DFT results

dissociation of adsorbed CH3CH(CH3)OH into adsorbed CH3CH(CH3)O and H on CH2CHCH2-precovered Ir(111) (2.9 CH2CHCH2 per nm²), slab area 1.03 × 10⁻¹⁴ cm² per cell
functional: harmonic transition-state theory on rev-vdW-DF2
remark: this method missed its lab check on clean surfaces' barriers; the layer rearranges into a higher form than its reference, and a lower one may exist; may be too fast, as any rise to the separated fragments isn't counted
log10 k_f(200 °C) in s⁻¹: 8.6
log10 k_f(300 °C) in s⁻¹: 9.3
log10 k_f(400 °C) in s⁻¹: 9.8

reaction Mo(PhEt)2* → Mo(cyclo[C(CHCH3)CHCHCHCHCH])(PhEt)* + H* on Mo(110) precovered with 0.6 PhEt per nm², 1.75 nm² cell, PhEt: ethylbenzene
functional: harmonic transition-state theory on RPBE//rev-vdW-DF2
remark: may be too fast, as any rise to the separated fragments isn't counted; the reactant is unbound in this method, so this means little
log10 k_f(200 °C) in s⁻¹: 9.4
log10 k_f(300 °C) in s⁻¹: 10.2
log10 k_f(400 °C) in s⁻¹: 10.7

the reaction CH2F2* → CHF2* + H* on Rh(100)
functional: harmonic transition-state theory on RPBE//rev-vdW-DF2
remark: the reactant is unbound in this method, so this means little
log10 k_f(200 °C) in s⁻¹: 5.1
log10 k_f(300 °C) in s⁻¹: 6.3
log10 k_f(400 °C) in s⁻¹: 7.1

elementary step NH3* ⟶ NH2* + H* on a Ru(10-15) surface precovered with trimethylenemethane, C(CH2)3, at 2.2 nm⁻², 1.35 nm² cell, tmm: trimethylenemethane
functional: harmonic transition-state theory on RPBE//rev-vdW-DF2
remark: the layer rearranges into a lower form than its reference; the layer has a lower arrangement that the search missed; counts from the reactant's rearranged layer; the top may be too high, as its layer is in a higher form than the reactant's; the search may have missed a lower arrangement of the layer
log10 k_f(200 °C) in s⁻¹: 7.7
log10 k_f(300 °C) in s⁻¹: 8.6
log10 k_f(400 °C) in s⁻¹: 9.3